First-principles data

Task: estimate the DD-r²SCAN result for Li on the Hf site in monoclinic hafnium dioxide (M_tot = 1 μ_B at q = 0, M_tot = 0 μ_B at q = -1).
Answer: configuration coordinate displacement ΔQ for the 0/-1 transition 3.62 amu^½ Å and largest atomic displacement between the 0 and -1 charge states 0.28 Å